- TlCdRhCl6 in P312: HSE06 hybrid DFT theoretical E_g (direct) 3.416 eV
- Mn5Ge in P-3m1: DFT (PBEsol) elastic stiffness coefficient c13 94.30 GPa, elastic stiffness coefficient c33 370.8 GPa, elastic stiffness coefficient c44 53.39 GPa, largest local magnetic moment (spin contribution) 2.143 Bohr magnetons, Poisson's ratio (Voigt–Reuss–Hill average) 0.369, polycrystalline longitudinal sound velocity 5.481 km/s
- ZnSiN2 (zinc silicon nitride) in R3m: DFT-LDA Debye temperature (elastic) 666.7 K
- Mg3Zr2 in R-3m, +3% biaxial strain in the (0001) plane, other dimensions held: HSE06 hybrid DFT D(E) averaged from about 0.2 eV below to about 0.2 eV above E_F 0.369 states/eV per atom, strain energy per atom 19.05 meV per atom, mean in-plane stress (negative in compression) 4.075 GPa
- Mg2Co3As in R-3m: rev-vdW-DF2 D(E) averaged from about 0.2 eV below to about 0.2 eV above E_F 0.810 states/eV per atom, DOS spin polarization near E_F -50.27 %, largest local magnetic moment (spin contribution) 0.693 Bohr magnetons
- SrHOCl in P63mc: DFT (PBEsol) low-frequency dielectric constant 6.9
- ZnYAl4 in P-3m1: PET-OMat-S (machine-learned potential) (remark: doubtful: the cell is unstable against strain in DFT) elastic stiffness coefficient c11 87.37 GPa, elastic stiffness coefficient c12 58.82 GPa, elastic stiffness coefficient c13 47.32 GPa, elastic stiffness coefficient c33 148.7 GPa, elastic stiffness coefficient c44 -60.10 GPa
- CuSc2O in R3m, -3% biaxial strain in the (0001) plane: r2SCAN meta-GGA V/N 14.0 Å^3/atom